Calculated properties

Calculations on Pb-site Bi (Bi_Pb) in orthorhombic lead zirconate titanate 50/50 in Pmm2 (1 in 6) with r2SCAN+rVV10 yield a computed widest band gap in the vicinity of the Fermi level of 2.795 eV and a computed electronic gap between occupied and empty levels of 0.000 eV.
With HSE06@PBE, we obtain for a neutral Ga vacancy in CuAu-ordered GaAlN2 in P-4m2 (32-atom cell) a computed widest band gap in the vicinity of the Fermi level of 1.885 eV, a computed electronic gap between occupied and empty levels of 0.985 eV, a total spin moment per cell of 3 μB and a largest single-site spin moment (m_max) of 0.225 μB.
Calculations on rhombohedral Cd1 Mg2 O5 Zn2 in R3m with PBEsol yield a computed widest band gap in the vicinity of the Fermi level of 0.593 eV and a computed electronic gap between occupied and empty levels of 0.593 eV.
With PBE, we obtain for orthorhombic tridymite (silicon(IV) oxide) in C2221 a computed widest band gap in the vicinity of the Fermi level of 5.526 eV and a computed electronic gap between occupied and empty levels of 5.526 eV. Experimentally, SiO2 (amorphous, fused silica) has a band gap of 9.0 eV (298 K).
With HSE06, we obtain for neutral interstitial O (O_i) in trigonal Br3 I3 La2 in P3 (24-atom cell) a computed widest band gap in the vicinity of the Fermi level of 2.929 eV and a computed electronic gap between occupied and empty levels of 2.929 eV.
Calculations on WMoS2Te2 in P3m1 with HSE06 yield a computed widest band gap in the vicinity of the Fermi level of 0.858 eV and a computed electronic gap between occupied and empty levels of 0.858 eV.
Calculations on Se5S in C2 with r2SCAN+rVV10 yield a computed widest band gap in the vicinity of the Fermi level of 0.867 eV and a computed electronic gap between occupied and empty levels of 0.867 eV.
Calculations on I substituting for S in a sheet of InS (1 in 18) with PBE yield a computed widest band gap in the vicinity of the Fermi level of 1.755 eV and a computed electronic gap between occupied and empty levels of 0.000 eV.
Calculations on hexagonal Br1 Cl2 Na3 in P-6m2 with HSE06@PBE yield a computed widest band gap in the vicinity of the Fermi level of 4.987 eV and a computed electronic gap between occupied and empty levels of 4.987 eV.
Calculations on a neutral missing Si atom (v_Si) (site 4 of 4) in trigonal C5 Si4 Sn1 in P3m1 (30-atom cell) with PBE (remark: doubtful: the moment doesn't fit the electron count, so bands are partly filled on this k-mesh) yield a computed widest band gap in the vicinity of the Fermi level of 0.619 eV and a computed electronic gap between occupied and empty levels of 0.000 eV.
With BLYP, we obtain for tetragonal Ge2 Hf1 O8 Zr1 in I-4 a computed widest band gap in the vicinity of the Fermi level of 3.843 eV and a computed electronic gap between occupied and empty levels of 3.843 eV.
Calculations on S-site Cl (Cl_S) in trigonal Al4 S1 Se3 in P3m1 (1 in 4) with HSE03 yield a computed widest band gap in the vicinity of the Fermi level of 0.711 eV and a computed electronic gap between occupied and empty levels of 0.000 eV.